First-principles data

Task: estimate the DFT (r2SCAN) result for gold replacing platinum in calcium platinum palladium boride Ca$_3$Pt$_6$PdB$_2$ (C2/m, no. 12) (1 in 18).
Answer: density of states within about 0.4 eV of the Fermi level 0.234 states/eV per atom

Q: What does vdW-DF-C09 give for a neutral Pd vacancy in Ta2PdSe6 (C2/m) (45-atom cell)?
A: The density of states within about 0.4 eV of the Fermi level is 0.277 states/eV per atom.

Task: estimate the hybrid DFT (HSE06) result for a neutral vacant ruthenium site in Ti$_3$RuCu$_2$ intermetallic (P4/mmm, no. 123) (24-atom cell) (remark: doubtful).
Answer: net spin moment of the cell 8.958 μB

Q: What does r2SCAN+SOC give for zirconium replacing titanium in Ti$_6$Pt$_7$Al$_{16}$ intermetallic (Fm-3m, no. 225) (1 in 6)?
A: The density of states within about 0.4 eV of the Fermi level is 0.280 states/eV per atom.

Q: What does PBEsol+DMFT give for the indium nickel selenide In$_7$NiSe$_8$ (P3m1, no. 156) (close pair)?
A: The largest lasting moment of a d shell in the paramagnet is 0.818 μB and the largest instantaneous moment of a d shell is 1.045 μB.

Q: What does DFT (r2SCAN) give for the (110) surface plane of PtAg intermetallic (P4/nmm, no. 129) (7.9 Å film)?
A: The mean distance to the nearest neighbour is 2.760 Å, the distance between the film's outermost nuclei is 6.173 Å and the shortest distance between two atoms is 2.705 Å.

Task: estimate the PET-MAD-S 1.6 (machine-learned potential) result for ScZr2Rh4Zn (R-3m).
Answer: lowest optical phonon at the zone centre (negative if imaginary) 71.98 cm⁻¹

Task: estimate the PET-OMAD-S (machine-learned potential) result for the (010) surface plane of strontium palladium copper arsenide Sr$_2$PdCuAs$_4$ (Amm2, no. 38) (11.0 Å film).
Answer: surface energy 0.8 J/m2

Q: What does MACE-MPA-0 (machine-learned potential) give for the copper palladium oxide CuPd$_4$O$_8$ (R3m, no. 160)?
A: The bulk modulus is 106 GPa.

Q: What does HSE12s give for the (10-11) surface plane of Mg$_2$Sc$_2$Ag$_3$ intermetallic (R-3m, no. 166) (8.1 Å film)?
A: The computed band gap is 0.0 eV.

Q: What does SevenNet-0 (machine-learned potential) give for the (100) surface plane of Hf$_2$Ni$_2$Ga intermetallic (P4/mbm, no. 127) (10.3 Å film)?
A: The surface energy is 1.8 J/m2.

Q: What does DFT (r2SCAN) give for hafnium replacing titanium in TiSi$_2$ (titanium disilicide) (C2/c, no. 15) (1 in 10)?
A: The density of states within about 0.4 eV of the Fermi level is 0.263 states/eV per atom.

Q: What does PET-OMat-S+D3(BJ) (machine-learned potential) give for a neutral gallium-on-aluminum antisite defect (site 2 of 5) in Al$_5$As$_3$GaP$_3$ (Pm, no. 6) (24-atom cell, from the pure elements)?
A: The formation energy is 0.3 eV.

Task: estimate the hybrid DFT (HSE06) result for Na3LiMn2Br4Cl4 (Pm).
Answer: computed band gap 4.8 eV

Q: What does hybrid DFT (HSE06) give for the (110) surface plane of magnesium vanadium oxide MgVO$_3$ (Cmcm, no. 63) (18.6 Å film)?
A: The net magnetic moment is 0.2 μB/atom.

Task: estimate the hybrid DFT (HSE06) result for a neutral aluminum-on-antimony antisite defect in Al$_8$As$_4$P$_3$Sb (Pm, no. 6) (64-atom cell, from the pure elements).
Answer: formation energy 2.3 eV

Task: estimate the DFT-PBEsol result for Ta$_2$C (tantalum hemicarbide) (P-31m, no. 162).
Answer: formation energy -0.6 eV/atom
In the lab, Ta2C (P-3m1) shows a formation enthalpy of -51 kcal/mol (298 K).

Q: What does DFT (LDA) give for the cesium gallium fluoride Cs$_3$GaF$_6$ (R-3, no. 148)?
A: The computed smallest direct gap is 5.744 eV.

Q: What does HSEsol give for iridium replacing cobalt in indium cobalt antimonide InCoSb (F-43m, no. 216) (1 in 8)?
A: The density of states within about 0.4 eV of the Fermi level is 0.417 states/eV per atom.

Task: estimate the PBEsol+SOC result for Sc substituting for Cu in CuPN2 (I-42d) (1 in 8) (remark: doubtful: the moment doesn't fit the electron count, so bands are partly filled on this k-mesh).
Answer: net spin moment of the cell 0.933 μB, largest spin moment on one atom 0.367 μB and largest orbital moment on one atom, in size 0.003 μB

Q: What does DFT (LDA) give for the magnesium lanthanum rhodium silicide MgLa$_2$Rh$_4$Si$_3$ (P-4m2, no. 115)?
A: The density of states within about 0.4 eV of the Fermi level is 0.608 states/eV per atom.

Task: estimate the rev-vdW-DF2 result for a thin film exposing the (0001) face of TiZn$_3$ intermetallic (about 8 Å thick).
Answer: work function 4.2 eV

Task: estimate the DFT-PBEsol result for MgRhCuSn intermetallic (F-43m, no. 216) (remark: without LO-TO splitting).
Answer: highest zone-center phonon frequency 267 cm-1

Task: estimate the hybrid DFT (HSE06) result for antimony replacing tellurium in silver cadmium tin telluride Ag$_2$CdSnTe$_4$ (I-42m, no. 121) (1 in 16) (remark: doubtful: it includes the strain energy of another functional's geometry).
Answer: substitution energy 1.3 eV